DFT results

According to r2SCAN, K$_4$ZnTe$_3$ [Pmc2$_1$] (no spin) has a formation energy of -1.1 eV per atom. At the r2SCAN+U level, CaMn$_3$V$_4$O$_{12}$ [C2/m] shows a formation energy of -2.5 eV per atom. At the r2SCAN level, chalcopyrite AgAlTe$_2$ shows a formation energy of -0.4 eV per atom. According to r2SCAN, Fe4Rh3Ir9 [P4/mmm] has a formation energy of -0.1 eV per atom. According to r2SCAN+U, YFeSc$_2$O$_6$ [Pc] has a formation energy of -3.4 eV per atom. According to r2SCAN, K$_2$Na$_3$B$_3$ [P6/mmm] has a formation energy of 0.1 eV per atom. According to r2SCAN+U, KSr$_2$Ti$_2$OsO$_9$ [P$\bar{3}$m1] has a formation energy of -2.8 eV per atom. At the r2SCAN+rVV10 level, AlZr$_2$Se$_6$ [P1] shows a formation energy of -1.3 eV per atom. According to r2SCAN, CsSrI$_3$ [Pnma] has a formation energy of -1.9 eV per atom. At the HSE06 level, Cs2Na2Tc2O3(PO4)2 [R32] shows a formation energy of -2.0 eV per atom. At the r2SCAN+U+rVV10 level, FeScSb$_2$O$_6$ [P$\bar{1}$] shows a formation energy of -2.1 eV per atom. According to r2SCAN, Ti$_6$S [Cmcm] has a formation energy of -0.5 eV per atom. According to r2SCAN, MgGaCl3 [R3c] has a formation energy of -1.6 eV per atom. According to r2SCAN, Ta7Si [C2/m] has a formation energy of -0.2 eV per atom. At the r2SCAN level, V$_2$Mn$_3$Ge [Immm] shows a formation energy of -0.3 eV per atom. According to r2SCAN, BaLa2Ga2As4 [Pc] has a formation energy of -1.2 eV per atom. At the r2SCAN level, Ti$_3$C [Pbcn] shows a formation energy of -0.5 eV per atom. According to r2SCAN, FeRe$_2$N$_3$ [P4/mmm] has a formation energy of 0.0 eV per atom. According to r2SCAN, KLi$_3$ThO$_4$ [Pnma] has a formation energy of -2.5 eV per atom. According to r2SCAN+U, Li$_2$CuFeRh$_4$O$_9$ [R3m] has a formation energy of -1.3 eV per atom. At the r2SCAN level, ordered KI$_{1.5}$Cl$_{0.5}$ [R$\bar{3}$m] shows a formation energy of -1.3 eV per atom. According to r2SCAN, CuSiO$_3$ [Pmma] has a formation energy of -2.1 eV per atom. According to r2SCAN, Ru2AgGe [P1] has a formation energy of -0.1 eV per atom. At the r2SCAN level, MoSi$_3$ [Fddd] shows a formation energy of -0.3 eV per atom.